First-principles data

LDA gives Ga3Te2S in P-3m1 (P3m1-ordered, unlike-pair fraction 17%) (remark: doubtful: a label or description may not fit the structure that was computed) an average DOS within approximately ±0.4 eV of the Fermi level of 0.386 states/eV per atom. GGA-PBEsol gives Na9Ga4 in Cmcm (at 1 GPa) (remark: doubtful) an average DOS within approximately ±0.4 eV of the Fermi level of 0.407 states/eV per atom. MS2 gives Fe4MnB2P in I4/mcm (biaxial ε∥ = -4.5%, (100) plane) an average DOS within approximately ±0.4 eV of the Fermi level of 0.621 states/eV per atom, a degree of spin polarisation around EF of -17.07 % and a maximum site-projected spin moment of 2.180 Bohr magnetons. LAK predicts that Ga2Al4NSb5 in P3m1 has an average DOS within approximately ±0.4 eV of the Fermi level of 0.112 states/eV per atom. LAK predicts that Ni3CoSi8 in Cmmm has an average DOS within approximately ±0.4 eV of the Fermi level of 0.165 states/eV per atom. r²SCAN predicts that SnGeSi5C5 in Cm (biaxial ε∥ = -2%, (001) plane) has an average DOS within approximately ±0.4 eV of the Fermi level of 0.131 states/eV per atom, an E_strained − E_unstrained of 8.579 meV/atom and a mean biaxial stress (tension positive) of -4.220 GPa. GFN1-xTB (tight binding) gives AlB5P6 in P-62m (under 4 GPa) an average DOS within approximately ±0.4 eV of the Fermi level of 0.087 states/eV per atom. LDA predicts that Sb3Ga3N4As2 in P3m1 has an average DOS within approximately ±0.4 eV of the Fermi level of 0.287 states/eV per atom. GGA-PBE predicts that Pd2Na in P63/mmc (+2.4% biaxial strain in the (0001) plane, other dimensions held) has an average DOS within approximately ±0.4 eV of the Fermi level of 0.678 states/eV per atom, an E_strained − E_unstrained of 11.52 meV/atom and a mean biaxial stress (tension positive) of 4.062 GPa. GGA-PBE gives Cr2As in P4/nmm (+1% biaxial strain in the (001) plane) (remark: doubtful) an average DOS within approximately ±0.4 eV of the Fermi level of 0.946 states/eV per atom and a maximum site-projected spin moment of 1.428 Bohr magnetons. As measured, unstrained Cr2As (Cu2Sb type, P4/nmm) has an ordered moment of 0.4 μB (for Cr, M(I) site). revPBE predicts that Ti2RuBa3O9 in P4/mmm (remark: doubtful) has an average DOS within approximately ±0.4 eV of the Fermi level of 0.239 states/eV per atom and a maximum site-projected spin moment of 0.455 Bohr magnetons. GGA-PBE predicts that Pt in Fm-3m (remark: doubtful) has an average DOS within approximately ±0.4 eV of the Fermi level of 1.552 states/eV per atom. GGA-PBEsol predicts that WCoP in Pnma (applied [010]–[001] shear of +3.6%) has an average DOS within approximately ±0.4 eV of the Fermi level of 0.621 states/eV per atom, an E_strained − E_unstrained of 6.073 meV/atom and a shear stress component of 4.498 GPa. GFN1-xTB (tight binding) predicts that ordered Sn0.5Si2.5Ge2C in Cm (+1.6% [100] uniaxial strain) has an average DOS within approximately ±0.4 eV of the Fermi level of 0.097 states/eV per atom, an E_strained − E_unstrained of 1.335 meV/atom and a stress along the uniaxial loading direction (positive for tension) of 1.389 GPa. GGA-PBE predicts that Ti8C5 in R-3m (biaxial ε∥ = -1.2%, (0001) plane) has an average DOS within approximately ±0.4 eV of the Fermi level of 0.506 states/eV per atom, an E_strained − E_unstrained of 5.651 meV/atom and a mean biaxial stress (tension positive) of -5.163 GPa. GGA-PBEsol gives ordered SnGe0.5Si1.5As4 in Pm an average DOS within approximately ±0.4 eV of the Fermi level of 0.276 states/eV per atom.